Formula & Symmetry & System & Functional & Remark & Result \\
\hline
ordered Hf$_{0.5}$Zr$_{0.5}$O$_{2}$ & #2 & substitutional arsenic impurity at the zirconium site, ordered alloy, elemental reference states for all atomic chemical potentials & r²SCAN with HSE06 band edges & not checked against measurements & defect formation energy with E$_{F}$ halfway between the VBM and CBM 8.28 eV; favored charge state for the Fermi level at the gap center -1 e \\
Zn$_{2}$SnO$_{4}$ & #91 & substitutional silver impurity at the tin site, each chemical potential set to the energy per atom of the pure element & r²SCAN with HSE06 band edges & not checked against measurements & defect formation energy with E$_{F}$ halfway between the VBM and CBM 6.38 eV; favored charge state for the Fermi level at the gap center 0.00 e \\
rutile SnO$_{2}$ & - & substitutional manganese impurity at the tin site, each chemical potential set to the energy per atom of the pure element & r²SCAN with HSE06 band edges & not checked against measurements & defect formation energy with E$_{F}$ halfway between the VBM and CBM 0.05 eV; favored charge state for the Fermi level at the gap center 0.00 e \\
wurtzite ZnO & #186 & substitutional titanium impurity at the zinc site, each chemical potential set to the energy per atom of the pure element & HSE06 & a hybrid suits this metal reservoir poorly; not checked against measurements & defect formation energy with E$_{F}$ halfway between the VBM and CBM -5.26 eV; favored charge state for the Fermi level at the gap center 2 e; charge-state +2 formation energy (E$_{F}$ at the VB maximum) -7.80 eV \\
tetragonal GeO$_{2}$ & - & substitutional carbon impurity at the germanium site, each chemical potential set to the energy per atom of the pure element & r²SCAN with HSE06 band edges & not checked against measurements & defect formation energy with E$_{F}$ halfway between the VBM and CBM 5.54 eV; favored charge state for the Fermi level at the gap center 0.00 e \\
α-As2Te3 & C2/m & F on Te's site, on the 4i site with 3 As neighbours at a mean 2.82 Å, with the pure elements as reservoirs & r²SCAN+rVV10 with HSE06 band edges & not checked against measurements & defect formation energy with E$_{F}$ halfway between the VBM and CBM -2.19 eV; favored charge state for the Fermi level at the gap center 1 e \\
tetragonal BaTiO$_{3}$ & - & substitutional zinc impurity at the titanium site, each chemical potential set to the energy per atom of the pure element & r²SCAN with HSE06 band edges & the perfect host is probably unstable at 0 K; not checked against measurements & defect formation energy with E$_{F}$ halfway between the VBM and CBM 6.67 eV; favored charge state for the Fermi level at the gap center -2 e \\
diamond-cubic Ge & Fd-3m & interstitial Fe, with the pure elements as reservoirs & rev-vdW-DF2 with HSE06 band edges & an unsure finite-size correction; a lower state may be missing; not checked against measurements & defect formation energy with E$_{F}$ halfway between the VBM and CBM 2.49 eV; favored charge state for the Fermi level at the gap center 0.00 e \\
alpha-GaN & - & substitutional lanthanum impurity at the gallium site, each chemical potential set to the energy per atom of the pure element & HSE06 & a hybrid suits this metal reservoir poorly; not checked against measurements & defect formation energy with E$_{F}$ halfway between the VBM and CBM 0.61 eV; favored charge state for the Fermi level at the gap center 0.00 e; charge-state +1 formation energy (E$_{F}$ at the VB maximum) 0.55 eV; charge-state 0 formation energy (E$_{F}$ at the VB maximum) 0.61 eV \\
zinc-blende InP & F-43m & interstitial K, with the pure elements as reservoirs & r²SCAN+rVV10 with HSE06 band edges & a lower state may be missing; not checked against measurements & defect formation energy with E$_{F}$ halfway between the VBM and CBM 1.38 eV; favored charge state for the Fermi level at the gap center 1 e \\
cubic SrTiO$_{3}$ & #221 & substitutional lithium impurity at the strontium site, each chemical potential set to the energy per atom of the pure element & rev-vdW-DF2 with HSE06 band edges & not checked against measurements & defect formation energy with E$_{F}$ halfway between the VBM and CBM 4.00 eV; favored charge state for the Fermi level at the gap center -1 e \\
wurtzite AlN & #186 & substitutional antimony impurity at the aluminum site, each chemical potential set to the energy per atom of the pure element & rev-vdW-DF2 with HSE06 band edges & an unsure finite-size correction; not checked against measurements & defect formation energy with E$_{F}$ halfway between the VBM and CBM 6.63 eV; favored charge state for the Fermi level at the gap center 2 e \\
zinc-blende AlAs & F-43m & B on Al's site, with the pure elements as reservoirs & HSE06 & not checked against measurements & defect formation energy with E$_{F}$ halfway between the VBM and CBM 2.25 eV; favored charge state for the Fermi level at the gap center 0.00 e; charge-state 0 formation energy (E$_{F}$ at the VB maximum) 2.25 eV \\
cubic Y2O3 & Ia-3 & Cl on O's site, with the pure elements as reservoirs & r²SCAN with HSE06 band edges & not checked against measurements & defect formation energy with E$_{F}$ halfway between the VBM and CBM 2.58 eV; favored charge state for the Fermi level at the gap center 1 e \\
ferroelectric LiTaO$_{3}$ & - & zinc interstitial defect, each chemical potential set to the energy per atom of the pure element & r²SCAN with HSE06 band edges & a lower state may be missing; the guest may have taken a host atom's site; not checked against measurements & defect formation energy with E$_{F}$ halfway between the VBM and CBM -0.94 eV; favored charge state for the Fermi level at the gap center 2 e \\
cubic CeO$_{2}$ & - & substitutional molybdenum impurity at the cerium site, each chemical potential set to the energy per atom of the pure element & rev-vdW-DF2 with HSE06 band edges & not checked against measurements & defect formation energy with E$_{F}$ halfway between the VBM and CBM 4.34 eV; favored charge state for the Fermi level at the gap center 2 e \\
ZrO$_{2}$ & #29 & sodium interstitial defect, each chemical potential set to the energy per atom of the pure element & r²SCAN with HSE06 band edges & a lower state may be missing; not checked against measurements & defect formation energy with E$_{F}$ halfway between the VBM and CBM 1.78 eV; favored charge state for the Fermi level at the gap center 1 e \\
alpha-SnO & #129 & substitutional silver impurity at the tin site, each chemical potential set to the energy per atom of the pure element & HSE06 & an unsure finite-size correction; not checked against measurements & defect formation energy with E$_{F}$ halfway between the VBM and CBM 1.26 eV; favored charge state for the Fermi level at the gap center -1 e; charge-state -1 formation energy (E$_{F}$ at the VB maximum) 1.43 eV \\
rutile TiO$_{2}$ & - & carbon interstitial defect, each chemical potential set to the energy per atom of the pure element & rev-vdW-DF2 with HSE06 band edges & a lower state may be missing; not checked against measurements & defect formation energy with E$_{F}$ halfway between the VBM and CBM -0.81 eV; favored charge state for the Fermi level at the gap center 4 e \\
3C-SiC & #216 & substitutional copper impurity at the silicon site, each chemical potential set to the energy per atom of the pure element & rev-vdW-DF2 with HSE06 band edges & not checked against measurements & defect formation energy with E$_{F}$ halfway between the VBM and CBM 5.18 eV; favored charge state for the Fermi level at the gap center 0.00 e \\
c-BN & - & substitutional iron impurity at the boron site, each chemical potential set to the energy per atom of the pure element & HSE06 & a hybrid suits this metal reservoir poorly; not checked against measurements & defect formation energy with E$_{F}$ halfway between the VBM and CBM 6.58 eV; favored charge state for the Fermi level at the gap center 0.00 e; charge-state +1 formation energy (E$_{F}$ at the VB maximum) 5.12 eV; charge-state 0 formation energy (E$_{F}$ at the VB maximum) 6.58 eV; charge-state -1 formation energy (E$_{F}$ at the VB maximum) 9.81 eV \\
beta-Si$_{3}$N$_{4}$ & - & sodium interstitial defect, each chemical potential set to the energy per atom of the pure element & r²SCAN with HSE06 band edges & a lower state may be missing; not checked against measurements & defect formation energy with E$_{F}$ halfway between the VBM and CBM 0.21 eV; favored charge state for the Fermi level at the gap center 1 e \\
2H-WSe$_{2}$ & - & substitutional antimony impurity at the selenium site, each chemical potential set to the energy per atom of the pure element & rev-vdW-DF2 with HSE06 band edges & not checked against measurements & defect formation energy with E$_{F}$ halfway between the VBM and CBM 1.77 eV; favored charge state for the Fermi level at the gap center -1 e \\
In3AlAs4 & P-43m & interstitial C, an ordered alloy, with the pure elements as reservoirs & rev-vdW-DF2 with HSE06 band edges & a lower state may be missing; not checked against measurements & defect formation energy with E$_{F}$ halfway between the VBM and CBM 4.33 eV; favored charge state for the Fermi level at the gap center 1 e \\